Simulation summary

Calculations on the jump of one solute Si atom into a neighboring Au vacancy in Au (Fm-3m, #225) (d = 2.92 Å, Δ(x, y, z) = (0, 0.5, 0.5) in fractional coordinates) with r²SCAN (remark: not checked against measurements; another atom leaves its site on the way) yield an energy barrier Eb of 0.08 eV. With GGA-PBEsol, we obtain for a single Ag atom adsorbed on clean InP(110) (not reacted with the substrate) (remark: the same calculation in r2SCAN+rVV10 missed its lab check) a binding energy relative to the free atom (positive = bound) of 1.95 eV. With HSE06 at r2SCAN's lattice, we obtain for substitutional Si on the Hf site adjacent to a vacancy on the Zr sublattice in ordered Hf0.5Zr0.5O2 (Pc, #7) (polar orthorhombic phase, Hf and Zr in alternate (001) planes, charge -4, C1 symmetry, local vibrational mode: the highest of 4, mainly a stretch of O-Si) (remark: its lab check passed, but had no case like this) a harmonic frequency of 1061 1/cm. Calculations on gaseous Ge(OH) (name: hydroxogermanium) with r2SCAN-D4//ωB97X-D3(BJ) (remark: not checked against measurements) yield a vertical ionization potential of 7.25 eV, an adiabatic ionisation potential (AIP) of 6.97 eV, an EA_v of 0.63 eV, an EA_adiab of 0.74 eV and a VDE (anion) of 0.84 eV. With r2SCAN with semicore states, we obtain for an O atom (bonded to 3 Ga at 1.85 to 2.15 Å) in am-Ga2O3 (quenched structure 2, no defects) (remark: such values missed their lab check; a learned potential made the glass) a ¹⁷O C_Q of 6.49 MHz. Calculations on a C atom (bonded to 3 H and Zn; one of 2 alike) of intact adsorbed ZnMe2 on bare RuAl(110) surface (1.00 nm⁻² coverage) with PBEsol ΔSCF on r2SCAN+rVV10 geometries (remark: its lab check passed, but had no case like this; at best metastable, as a reacted form is lower) yield a C 1s core-level binding energy (CLBE, Fermi-level reference, aligned to one measured peak) of 283.38 eV. With rev-vdW-DF2, we obtain for the reaction HN(CH3)2* → N(CH3)2* + H* on Si-terminated tetragonal MoSi2(112) (remark: not checked against measurements) a reaction energy with each species adsorbed separately of -0.37 eV. Calculations on the reaction Y* + 3 F* + HCl(g) → Y vacancy + YF2Cl(g) + HF(g) at a top Y atom (originally bonded to 8 F) on YF3(010) (1.66 nm² cell) with rev-vdW-DF2//r2SCAN+rVV10 (remark: r2SCAN+rVV10 missed its lab check on which materials etch) yield an energy change of the overall reaction per etched atom of 5.67 eV. With DD-PBE0 on HSE06 geometries, we obtain for a vacancy on the Si sublattice adjacent to Li at an interstitial site in α-quartz SiO2 (P3221, #154) (charge -2, spin 1/2, about C1 symmetry, nucleus: Si with 4 O at 1.61 to 1.62 Å, 4.21 Å from the atom with the most spin) (remark: HSE06, which gave the structure, may spread the hole too far; the isotropic part lacks core polarization) an A_iso(²⁹Si) of -2.76 MHz and a ²⁹Si dipolar hyperfine coupling T (A∥ = a_iso + 2T) of -0.49 MHz. Calculations on substitutional Si on the Al site adjacent to H at an interstitial site in α-Al2O3 (R-3c, #167) (charge -1, spin 1/2, about C3 symmetry, nucleus: O with 3 Al at 1.78 to 1.88 Å, 2.6 Å from the atom with the most spin, mean of 3 alike) with HSE yield an oxygen-17 hyperfine interaction tensor eigenvalue closest to zero of -42.8 MHz, a ¹⁷O A-tensor eigenvalue of intermediate magnitude of -42.8 MHz, a largest-magnitude principal value of the ¹⁷O hyperfine tensor of -64.4 MHz and a core correction A1c to the ¹⁷O Fermi-contact hyperfine coupling of 4.92 MHz. Calculations on polar orthorhombic (Pca21) HfO2 with Al on 6.25% of the cation sites, Si on 3.12% of the cation sites and compensating vacancies on 1.56% of the O sites (stress-free, one quasi-random Hf29Al2SiO63 cell) with GGA-PBEsol yield a mean static dielectric constant at fixed strain of 27.2, a static relative permittivity εr along the long axis a at constant strain of 20.0, a static dielectric constant along b at fixed strain of 26.9 and a clamped static relative permittivity along the polar axis c of 34.6. Calculations on Mo((CH3)3CN)2(N(CH3)2)2 adsorbed on Mo(110) precovered with 9.1 H per nm² (in-plane cell area 1.75 nm²) with rev-vdW-DF2 (remark: this method missed its lab check on clean surfaces) yield an adsorption energy, with more negative values meaning stronger binding of -4.16 eV and a change in E_ads with respect to the pristine surface (positive = less strongly bound) of 0.52 eV. Calculations on N-doped amorphous In-Zn-O (one N_O, In:Zn = 2:1) (O site originally coordinated by three In atoms at 2.05, 2.11 and 2.13 Å) with r²SCAN (remark: a learned potential made the glass; not checked against measurements, and a related check on crystals missed; one site in one model) yield a reaction energy for filling the oxygen vacancy with ½N2 (charge state 0 → -1, Fermi level at the CBM, negative if favorable) of 1.11 eV and a reaction energy for filling the oxygen vacancy with ½N2 (charge state +2 → -1, Fermi level at the CBM, negative if favorable) of 1.55 eV. With HSE06 (partly with r2SCAN force constants) + T-matrix and Boltzmann transport, we obtain for substitutional Sc on the C site in 4H-SiC (4H crystal, +1 charged defects at 1E20 cm^-3, Sc relaxes away from the C h-site, interstitial-like with an adjacent vacancy, no scattering by free electrons or holes, direction-averaged) (remark: the same calculation in r2SCAN missed its lab check on dopants that give free carriers; the defect's scattering is probably a little low; from a small supercell, whose images affect the defect strongly) a κL at 200 K of 319 W/m-K, a κL at 400 K of 135 W/m-K and a κL at 600 K of 92.1 W/m-K. Calculations on an O vacancy in amorphous In-Ga-Zn oxide (In:Ga:Zn = 1:1:4) (mean over sites, Fermi level at the conduction band minimum, against ½O2) with DD-PBE0 (remark: a learned potential made the glass; not checked against measurements) yield an E_form, charge state +2 of 4.32 eV. With PBEsol ΔSCF on r2SCAN+rVV10 geometries, we obtain for an O atom (in C7H12HfNO; bonded to H and Hf, and to Hf of the surface) of the adsorbed product of the step O-Hf(C5H5)(NMe2)2* + H2O → O-Hf(C5H5)(NMe2)(OH)* + HNMe2 (earlier: HfCp(NMe2)3 binds at O-H and loses NMe2 as HNMe2) on monoclinic HfO2(-111) hydroxylated to 2.3 bridged and 2.3 terminal OH groups/nm² (0.76 nm⁻² coverage) (remark: its lab check passed, but had no case like this; the product may have lower forms) an O 1s core-level binding energy (CLBE, from the surface's pre-adsorption vacuum level, aligned to one measured peak) of 537.30 eV and an O 1s chemical shift referenced to the substrate's own O 1s line of 1.95 eV. Calculations on an O atom (bonded to 4 Ga; 2.42 Å from the defect) at interstitial H (charge -1; as H on metal; nearest metals Ga at 1.5 Å, Ga at 2.1 Å, In at 2.8 Å, Ga at 2.8 Å and In at 2.9 Å) in amorphous In-Ga oxide (In:Ga = 1:2) with HSE06 on r2SCAN geometries (remark: such values missed their lab check; a learned potential made the glass; usually not the lowest form at this charge) yield a ¹⁷O C_Q of 2.06 MHz. With r²SCAN, we obtain for H trapped at a vacancy of Ti in Ti2N (titanium nitride) (P42/mnm, #136) (remark: not checked against measurements) a log₁₀ cv for 50% H trapping at 100 °C (cv in vacancies per host atom) of -5.9, a log₁₀ cv for 50% H trapping at 400 °C (cv in vacancies per host atom) of -3.5 and a log₁₀ cv for 50% H trapping at 800 °C (cv in vacancies per host atom) of -2.4. With HSE06 + Boltzmann transport with a constant mean free path, we obtain for Zr2Ni2Sn (P42/mnm) (r2SCAN structure) (remark: not checked against measurements) an orbital magnetoresistance with the field perpendicular to the current (three-axis average, field × mean free path = 100 T nm) of 3.8 %, an orbital magnetoresistance with the field perpendicular to the current (three-axis average, field × mean free path = 1000 T nm) of 93 %, an orbital contribution to the longitudinal magnetoresistance at Bλ = 100 T nm, averaged over x, y and z of 1.3 % and an orbital contribution to the longitudinal magnetoresistance at Bλ = 1000 T nm, averaged over x, y and z of 20 %. Calculations on AlH3F adsorbed on Ir(111) with r2SCAN+rVV10//rev-vdW-DF2 (remark: the same calculation in rev-vdW-DF2 missed its lab check; a bond is so stretched that an adsorbate may be little more than its pieces) yield a reaction energy of formation from solid aluminum, gaseous HF and gaseous H2 of -5.74 eV. With harmonic transition-state theory on rev-vdW-DF2, we obtain for the reaction Rh(cod)(Cp)* → Rh(cod)* + (Cp)* on Rh(111) precovered with 5.1 O per nm² (1.57 nm² cell, cod: 1,5-cyclooctadiene) (remark: this method missed its lab check on clean surfaces' barriers; the saddle is mainly another motion than the bond's breaking; may be too fast, as any rise to the separated fragments isn't counted) a log10 of the forward rate constant in s⁻¹ at 200 °C of 7.0, a log10 of the forward rate constant in s⁻¹ at 300 °C of 7.9 and a log10 of the forward rate constant in s⁻¹ at 400 °C of 8.5. With HSE06-D3//r2SCAN+rVV10, we obtain for SiH2Cl2 adsorption on Si0.5Ge0.5(100), each dimer OH-terminated at Si and H-terminated at Ge, in an alternating (zigzag) arrangement along the row (undissociated, 0.82 molecules/nm²) (remark: not checked against measurements; one random arrangement of the alloy) an Ead (negative values indicate attraction to the surface) of -0.62 eV. Calculations on an added N atom (bonded to 3 Zn at 1.95 to 2.07 Å and 1 Hf at 2.04 Å; 1.2 Å into the amorphous InGaZn4O7 from the interface) at an O vacancy with 2 N in place of 2 O beside it (charge 0; 1.1 Å into the amorphous InGaZn4O7 from the interface) in a stack of a-HfO2/a-InGaZn4O7 stack with HSE (remark: one small model of the interface; includes a wider rearrangement of the stack) yield a N IAO charge (ground state) of -1.49 e. With r²SCAN, we obtain for substitutional Fe on the Al site in AlN (aluminum nitride) (charge state +1, 4 unpaired electrons) a nearest-neighbor Fe–N distance of 1.88 Å and a Fe–N distance (2nd to 4th nearest N atoms) of 1.91 Å.